{"compound": "wurtzite Al0.75Sc0.25N with Ga on 16.7% of the cation sites", "system": "(0001) film at +2% biaxial strain, one quasi-random Al28Sc12Ga8N48 cell, single domain", "method": "DFT-LDA", "remark": "the same calculation in r2SCAN+rVV10 missed its lab check", "substrate-clamped piezoelectric constant d33,f in the out-of-plane direction [pm/V]": 14.52}
{"compound": "N2H4* → 2 NH2* on NH-precovered Rh(111) (7.9 NH/nm²)", "system": "simulation cell of 1.01 nm² in the surface plane", "method": "RPBE//rev-vdW-DF2", "remark": "the barrier may be too high, as the path starts above the reactants' lowest state; the layer rearranges into a higher form than its reference, and a lower one may exist; any barrier to entering the layer is left out", "Ea,app (from the gas-phase reactant) [eV]": 1.58}
{"compound": "adsorbed SiH3SiH2 on tetragonal MoSi2(112) (Si termination, 12.1 O/nm² preadsorbed)", "system": "simulation cell of 1.24 nm² in the surface plane", "method": "RPBE//rev-vdW-DF2", "remark": "the same calculation in rev-vdW-DF2 missed its lab check on clean surfaces; the surface itself rearranges; the layer has a lower arrangement that the search missed; may include a further rebuilding of the surface", "formation energy referenced to gas-phase SiH4 and H2 [eV]": 0.47, "change in adsorbate binding energy from the clean surface (positive = weakened, negative = strengthened) [eV]": 0.84}
{"compound": "4-atom Au cluster on the bare (001) surface of tetragonal, β-Mo2N-type W2N", "system": "most stable flat-lying geometry", "method": "GGA-PBEsol", "remark": "the surface is metastable, as it has a lower form", "smallest Au-Au separation within the cluster [Å]": 2.92, "shortest distance to a surface W atom [Å]": 2.70, "Bader net charge on the supported cluster (positive = electron-deficient) [e]": -1.87, "Hirshfeld net spin population N↑ − N↓ of the cluster [μB]": 0.0, "adhesion energy from a single-point free-cluster reference at the supported geometry (positive if bound) [eV]": 11.16}
{"compound": "gaseous 1-C4H8", "system": "name: 1-butene", "method": "ωB97M-V//ωB97X-D3(BJ)", "vertical ionisation energy (VIE) [eV]": 9.67, "adiabatic ionisation energy [eV]": 9.29}
{"compound": "H3O⁺-assisted hydrolytic Si–C bond rupture in aqueous medium (Si(OH)3-CH2SiH3 cluster for SiC or SiCO)", "system": "with 3 extra water molecules treated explicitly, 1 mol L⁻¹ etchant, via a dissociative pathway", "method": "r2SCAN-D4/SMD//B3LYP-D4", "remark": "this method missed its lab check; no saddle was found, so a constrained structure stands in for it; probably too high, as the hydronium must stay beside the bond", "ΔG(TS4) vs. separated reactants (Si-O formation, 25 °C) [kJ/mol]": 113.5}
{"compound": "Si-O hydrolysis step in acidic wet etching of SiO2 (modeled by the Si(OH)F2-OSiH3 cluster) with aqueous H3O⁺", "system": "associative pathway, 3 additional explicit waters, etchant concentration 1 mol/L", "method": "ωB97M-V/SMD//B3LYP-D4", "remark": "this method missed its lab check; probably too high, as the hydronium must stay beside the bond", "overall free-energy barrier ΔG‡ (25 °C, largest climb from the reactants or any earlier minimum) [kJ/mol]": 73.8, "log10 of the Eyring rate constant per bond (s⁻¹) at 25 °C and 1 M etchant": -0.1, "log10 of the dilute-limit bimolecular TST rate constant per bond in M⁻¹ s⁻¹ at 25 °C": -0.1}
{"compound": "polar Pca2₁ phase of HfO2 with 3.12 cat.% Cd and compensating vacancies on 1.56% of O sites", "system": "σ = 0, one Hf31CdO63 SQS supercell, coherent polarization reversal with polar/spacer layer exchange", "method": "GGA-PBEsol", "remark": "not checked against measurements; another path to the same state is lower", "transition-state energy for polarization switching, relative to the initial polar state [meV per formula unit]": 98.7}
{"compound": "single gas-phase pair of neutral H and He atoms", "system": "in the lowest electronic state located", "method": "scalar-relativistic r2SCAN", "HOMO energy at 1.2 Å [eV]": -6.13, "HOMO energy at 1.3 Å [eV]": -6.55, "HOMO energy at 1.4 Å [eV]": -6.89, "HOMO energy at 1.5 Å [eV]": -7.16, "HOMO energy at 1.6 Å [eV]": -7.37, "HOMO energy at 1.8 Å [eV]": -7.66}
{"compound": "the gas-phase dissociative electron attachment e⁻ + Me2O → CH2OMe⁻ (rearranged) + H", "system": "parent molecule: dimethyl ether", "method": "ωB97M-V//ωB97X-D3(BJ)", "remark": "not checked against measurements", "thermochemical threshold at 0 K [eV]": 2.28}
{"compound": "vapor-phase ion-pair formation reaction [LiI]2 + e⁻ → [LiI]⁺ + [LiI]⁻ + e⁻", "method": "r2SCAN-D4//ωB97X-D3(BJ)", "remark": "not checked against measurements", "thermochemical threshold at 0 K [eV]": 9.31}
{"compound": "HNMe2 adsorbed on amorphous Si3N4 with 4.3 NH2 and 4.3 NH per nm²", "system": "undissociated, 0.86 molecules/nm²", "method": "HSE06-D3//r2SCAN+rVV10", "remark": "not checked against measurements; one small patch, and a learned potential made the glass; the surface is metastable, as it has a lower form", "E_slab+ads − E_slab − E_ads,free [eV]": -0.79}